Crystal, Space group, System, Method, Remark, Result
rutile GeO2, P42/mnm, at 300 K, r²SCAN, -, cubic anharmonic force as a percentage of the harmonic force at classical thermal displacements 11; 4ph percentage of the scattering rate of heat-carrying modes 3; coherence contribution to lattice thermal conductivity in percent 1
B1 Sc3 Sn1, "Pm3̄m, #221", -, PBEsol + spin-orbit coupling, -, phonon cutoff energy 71 meV
Na1 P1 Sr1, "P6̄2m, #189", 600 K, r²SCAN+rVV10, -, lattice heat conductivity 1.7 W/m·K; κ_L (isotopically pure) 1.7 W/m·K; phonon thermal conductivity κ_ph in grains of size 100 nm 1.4 W/m·K; lattice contribution to the thermal diffusivity 1.0 mm²/s; C_V/V 1.63 MJ/(m³ K); heat-capacity-weighted anharmonic linewidth (% of frequency) 4.3
strontium monouranate, "Pbcm, #57", 300 K, r²SCAN, -, upper cut-off frequency enclosing 50% of the integrated spectral thermal conductivity κ(ω) for 100 nm grains 76 1/cm; upper cut-off frequency enclosing 90% of the integrated spectral thermal conductivity κ(ω) for 100 nm grains 492 1/cm
Cu1 Ga1 Hg2 Se4, "I4̄2m, #121", -, r²SCAN+rVV10, -, d_NN(Cu–Se) 2.41 Å; d_NN(Ga–Se) 2.43 Å; d_NN(Hg–Se) 2.65 Å
Sr5SnSe6, C2/m, -, r²SCAN+rVV10, -, vibrational free energy F_vib at T = 50 K 20 meV atom⁻¹; vibrational free energy F_vib at T = 100 K 14 meV atom⁻¹; vibrational free energy F_vib at T = 200 K -12 meV atom⁻¹; vibrational free energy F_vib at T = 298 K -50 meV atom⁻¹; vibrational free energy F_vib at T = 600 K -210 meV atom⁻¹; vibrational free energy F_vib at T = 1000 K -483 meV atom⁻¹
Br6 Eu4 O1, "P6₃mc, #186", -, r²SCAN+rVV10, without LO-TO splitting, highest optical phonon frequency at Γ 356 1/cm
fergusonite dysprosium orthoniobate, -, -, r²SCAN, -, specific isochoric heat capacity c_v at T = 298 K 0.355 J/(g K)
Ca1 Cu3 O4, "Pm3̄n, #223", -, r²SCAN, -, vibrational free energy F_vib at T = 50 K 59 meV atom⁻¹; vibrational free energy F_vib at T = 100 K 58 meV atom⁻¹; vibrational free energy F_vib at T = 200 K 50 meV atom⁻¹; vibrational free energy F_vib at T = 298 K 34 meV atom⁻¹; vibrational free energy F_vib at T = 600 K -54 meV atom⁻¹; vibrational free energy F_vib at T = 1000 K -227 meV atom⁻¹
bulk Janus 2H-molybdenum sulfoselenide, -, -, r²SCAN+rVV10 and r²SCAN, -, piezoelectric stress coefficient e_33 maximized over crystal orientation 0.27 C m⁻²; longitudinal piezoelectric d constant maximised over direction 5.4 pC/N; largest shear component of the piezoelectric strain tensor 3.9 pC/N; magnitude of the hydrostatic piezoelectric coefficient d_h 5.1 pC/N; largest longitudinal piezoelectric voltage constant 92.3 mV m/N; maximum piezoelectric coupling k² for the thickness mode 2.4 %
CrZn8, I4/mmm, -, PBEsol, -, a-axis resistivity at room temperature 13 μΩ-cm; resistivity parallel to c at room temperature 9.2 μΩ-cm
Ba1 Cu1 P3 Si2, "P2₁/m, #11", -, r²SCAN, -, m_h* (Fröhlich model) 0.66 m0; electron Fröhlich mass 0.49 m0